First-principles data

- freestanding (011)-oriented ZrO₂ thin film 12 cation layers thick, cut from the ferroelectric orthorhombic Pca2_1 phase, P ∥ c, 1×2 cell, 1 O²⁻ moved (P− face → P+ face) per 76 Å²: one-shot HSE06 on r2SCAN+rVV10 orbitals and geometries (remark: not checked against measurements; rough, as the bare film leaves this phase) energy change from the bare film (per pair of charges put on the faces, negative if favorable) 2.158 eV
- freestanding (001)-oriented Hf₀.₅Zr₀.₅O₂ thin film 6 cation layers thick, cut from the ferroelectric orthorhombic Pca2_1 phase, polar c axis, layer-by-layer Hf/Zr ordering, coverage of 2 H₂O on each face with 1 H⁺ relocated from the positive to the negative face, both per 26 Å²: HSE06 on r2SCAN+rVV10 geometries (remark: not checked against measurements; rough, as the bare film leaves this phase) energy change from the bare film (per cell, taking up H2O, negative if favorable) -5.023 eV
- freestanding (100)-oriented tetragonal HfO₂ (P42/nmc) thin film with a thickness of 8 cation layers, 1 O removed from each face of the 37 Å² slab cell with 2 F added for each one, indexed using cell edges of 3.6, 3.6 and 5.2 Å: r2SCAN+rVV10 (remark: not checked against measurements; it may have no barrier to the lower form; rough, as the bare film leaves this phase; only metastable) energy change from the bare film (per O replaced by 2 F, taking up HF and giving off H2O, negative if favorable) -2.343 eV